Calculated properties

With r2SCAN+rVV10 shifted to the HSE06 gap, we obtain for Cl₆GaLiPb₂ (No. 146) a static refractive index n(0) of 2.02, a high-frequency dielectric constant of 4.08, an optical constant n at 589 nm of 2.10, a Δn (long-wavelength limit) of 0.022, a birefringence at 589 nm of 0.022 and an Abbe number Vd of 18.
With r2SCAN+rVV10 shifted to the HSE06 gap, we obtain for KNbO₄Tl₂ (No. 31) a static refractive index n(0) of 2.04, a high-frequency dielectric constant of 4.14, an optical constant n at 589 nm of 2.12, a Δn (long-wavelength limit) of 0.054, a birefringence at 589 nm of 0.071 and an Abbe number Vd of 16.
With r2SCAN shifted to the HSE06 gap, we obtain for CuO₃PbY (No. 63) a static refractive index n(0) of 2.33, a high-frequency dielectric constant of 5.41, an optical constant n at 589 nm of 2.47, a Δn (long-wavelength limit) of 0.214, a birefringence at 589 nm of 0.294 and an Abbe number Vd of 11.
Calculations on CdK₂O₁₀Se₂ (No. 2) with r2SCAN shifted to the HSE06 gap yield a static refractive index n(0) of 1.62, a high-frequency dielectric constant of 2.62, an optical constant n at 589 nm of 1.64, a Δn (long-wavelength limit) of 0.057, a birefringence at 589 nm of 0.061 and an Abbe number Vd of 48.
With r2SCAN+rVV10 shifted to the HSE06 gap, we obtain for C₇H₄BrN₃O₂ (No. 14) a static refractive index n(0) of 1.98, a high-frequency dielectric constant of 3.92, an optical constant n at 589 nm of 2.19, a Δn (long-wavelength limit) of 0.791, a birefringence at 589 nm of 1.184 and an energy at which direct absorption first reaches 1 per micrometre of 2.56 eV.
With r2SCAN+rVV10 shifted to the HSE06 gap, we obtain for C8H14NO7V (P-1) a static refractive index n(0) of 1.72, a high-frequency dielectric constant of 2.94, an optical constant n at 589 nm of 1.76, a Δn (long-wavelength limit) of 0.209, a birefringence at 589 nm of 0.271 and an Abbe number Vd of 17.
Calculations on KFePuS3 (P21/m) with r2SCAN+rVV10 shifted to the HSE06 gap yield a static refractive index n(0) of 2.47, a high-frequency dielectric constant of 6.08, an optical constant n at 589 nm of 3.23, a Δn (long-wavelength limit) of 0.701, a birefringence at 589 nm of 1.789 and an energy at which direct absorption first reaches 1 per micrometre of 1.86 eV.
Calculations on C₁₀H₁₉N₂O₅P (No. 2) with r2SCAN+rVV10 shifted to the HSE06 gap yield a static refractive index n(0) of 1.60, a high-frequency dielectric constant of 2.56, an optical constant n at 589 nm of 1.61, a Δn (long-wavelength limit) of 0.088, a birefringence at 589 nm of 0.093 and an Abbe number Vd of 64.
With r2SCAN shifted to the HSE06 gap, we obtain for GdO₃Y (No. 62) a static refractive index n(0) of 1.97, a high-frequency dielectric constant of 3.86, an optical constant n at 589 nm of 2.00, a Δn (long-wavelength limit) of 0.055, a birefringence at 589 nm of 0.058 and an Abbe number Vd of 46.
Calculations on F₆Ra₂Zn (No. 139) with r2SCAN shifted to the HSE06 gap yield a static refractive index n(0) of 1.59, a high-frequency dielectric constant of 2.52, an optical constant n at 589 nm of 1.60, a Δn (long-wavelength limit) of 0.001, a birefringence at 589 nm of 0.001 and an Abbe number Vd of 90.
With r2SCAN+U+rVV10 shifted to the HSE06 gap, we obtain for As₄H₁₀MnO₁₆ (No. 2) a static refractive index n(0) of 1.64, a high-frequency dielectric constant of 2.69, an optical constant n at 589 nm of 1.66, a Δn (long-wavelength limit) of 0.076, a birefringence at 589 nm of 0.079 and an Abbe number Vd of 52.
Calculations on O₈P₂ScSr (No. 12) with r2SCAN shifted to the HSE06 gap yield a static refractive index n(0) of 1.81, a high-frequency dielectric constant of 3.28, an optical constant n at 589 nm of 2.01, a Δn (long-wavelength limit) of 0.433, a birefringence at 589 nm of 0.833 and an energy at which direct absorption first reaches 1 per micrometre of 2.48 eV.